Compound; System; Theory; Remark; Result
second transition structure along the aqueous reaction pathway for water-induced Si–Ge scission in SiGe modeled as a SiHF₂-GeH₃ cluster; "3 further explicit waters, in pure water, associative path; at this point: Si-Ge breaks and 2 H transfers"; B3LYP-D4/C-PCM; -; "Si–Ge distance to the leaving group 3.285 Å; imag. freq. (abs. value) 91 cm-1"
substitutional F at the O site in an amorphous ZrO₂ stack between TiN(001) electrodes; 2.0 Å from the electrode's outer plane at interface 1, at a site bonded to 1 Ti + 3 Zr, 8.6×10¹³ per cm²; LAK; "one site in one model; includes another atom's leaving its site"; "change in the electrode's Bader electron count caused by the defect 0.92; atoms-in-molecules (AIM) net charge on the fluorine atom -0.83 e"